HSE06 hybrid DFT run on Si vacancy with added H near the interface of SiO2 on Si(001) (model 3), d_int = 3.4 Å (in Si, from interface #1) (remark: one site in one model; includes a wider rearrangement of the stack; its rebonding leaves an atom further out short of a bond; not checked against measurements) finished: hydrogen binding energy (positive when bound, relative to the free atom) for a charge-conserving reaction at q = -1 = 3.05 eV, BE relative to gas-phase atomic H (E_C − E_F = 0 in Si, positive = favorable binding) = 3.05 eV
HSE06 hybrid DFT run on C on O's site with added H near the interface of amorphous SiO₂ on amorphous InGaZnO₄ (model 2), at a depth of 6.6 Å in amorphous InGaZnO₄ from interface 1 (remark: one site in one model; includes a wider rearrangement of the stack; the passivant doesn't stay bonded at the defect; not checked against measurements) finished: hydrogen binding energy (positive when bound, relative to the free atom) for a charge-conserving reaction at q = 0 = 2.54 eV
HISS run on In on Si's site with added H near the interface of pseudomorphic Si0.75Ge0.25 on Si(001), d_int = 3.4 Å (in Si, from interface #1) (remark: one site in one model; not checked against measurements) finished: hydrogen binding energy (positive when bound, relative to the free atom) for a charge-conserving reaction at q = 0 = 2.41 eV, E_b vs. free H atom (E_F = E_V of Si₀.₇₅Ge₀.₂₅, positive when bound) = 2.33 eV, hydrogen binding energy referenced to the isolated atom (Fermi energy at the center of the Si₀.₇₅Ge₀.₂₅ bandgap, positive if favorable) = 1.75 eV, energy released on binding a free H atom with the Fermi level at the bottom of the Si₀.₇₅Ge₀.₂₅ conduction band = 1.16 eV
r2SCAN meta-GGA run on an N vacancy with added H near the interface of Si3N4 on the polar faces of GaN, 3.9 Å into the GaN from interface 1, the Ga face, (0001), of GaN against Si3N4 (remark: one site in one model; the passivant doesn't stay bonded at the defect; not checked against measurements) finished: hydrogen binding energy (positive when bound, relative to the free atom) for a charge-conserving reaction at q = +2 = 3.37 eV, E_b vs. free H atom (E_F = E_V of GaN, positive when bound) = 3.28 eV, hydrogen binding energy referenced to the isolated atom (Fermi energy at the center of the GaN bandgap, positive if favorable) = 2.10 eV